Simulation summary

When Pnma SrRuO3(100) on Cmc21 Sr2Nb2O7(010) is calculated with r2SCAN+rVV10 (remark: this method failed a lab check: work of separation), the work of separation is 1.83 J/m². We ran r2SCAN+rVV10 on hexagonal GaN (11$\bar{2}$0) on kesterite-type Cu$_{2}$ZnSnS$_{4}$ (100) and found that its work of separation is 1.03 J/m², its shortest distance across is 1.69 Å and its interface dipole is -0.450 eV. We ran r2SCAN+rVV10 on hexagonal GaN (10$\bar{1}$0) on trigonal CaMg$_{2}$N$_{2}$ (0001) and found that its work of separation is 1.66 J/m², its shortest distance across is 1.97 Å and its interface dipole is 1.80 eV. We ran r2SCAN+rVV10 on Fm-3m SrF2(111) on R-3m RbErS2(0001) and found that its work of separation is 0.197 J/m², its shortest distance across is 3.03 Å and its interface dipole is 0.317 eV. We ran r2SCAN+rVV10 on Ta (110) in contact with ZrN (110) and found that its work of separation is 4.09 J/m², its work of adhesion (at most twice the metal's surface energy) is 4.09 J/m², its contact angle is 64.6 degrees and its spacing is 2.31 Å. When AlB2-type YbSi$_{2}$ (10$\bar{1}$1) on cubic ZnS (110) is calculated with r2SCAN+rVV10 (remark: this method failed a lab check: work of separation), the work of separation is 1.11 J/m². We ran r2SCAN+rVV10 on orthorhombic BeSiN$_{2}$ (010) on trigonal BaMg$_{2}$Sb$_{2}$ (10$\bar{1}$1) and found that its work of separation is 1.06 J/m², its shortest distance across is 2.11 Å and its interface dipole is 1.21 eV. When Pnma PtGe(101) on Cmcm TiSi2(001) is calculated with r2SCAN+rVV10, the work of separation is 2.90 J/m², the shortest distance across is 2.31 Å and the contact potential is 0.405 eV. When matlockite-type BaHCl (001) on hexagonal BN (0001) is calculated with r2SCAN+rVV10, the work of separation is 0.259 J/m², the shortest distance across is 3.24 Å and the interface dipole is 0.446 eV. We ran r2SCAN+rVV10 on L12 TmIn$_{3}$ (100) on cubic BaS (100) (remark: this method failed a lab check: work of separation) and found that its work of separation is 1.20 J/m². When Fm-3m LiF(100) on P-3m1 Ho2O2Se(0001) is calculated with r2SCAN+rVV10, the work of separation is 0.534 J/m², the shortest distance across is 2.04 Å and the interface dipole is -1.04 eV. We ran r2SCAN+rVV10 on tetragonal CaMoO$_{4}$ (101) on M-GdNbO$_{4}$ (110), coincidence cell 2 and found that its work of separation is 1.48 J/m², its shortest distance across is 2.33 Å and its interface dipole is 0.411 eV.